DFT results

DFT (r2SCAN) run on InNbTeO5(TeO3) in Pca21 (remark: signs depend on the cell's orientation) finished: electro-optic coefficient r33 = -11.0 pm/V, electro-optic coefficient r42 = -6.80 pm/V, electro-optic coefficient r23 = -3.55 pm/V, electro-optic coefficient r51 = -3.46 pm/V, electro-optic coefficient r13 = 0.31 pm/V
DFT (r2SCAN) run on hexagonal SrBe3O4 in No. 190 (remark: signs depend on the cell's orientation) finished: electro-optic coefficient r11 = -0.25 pm/V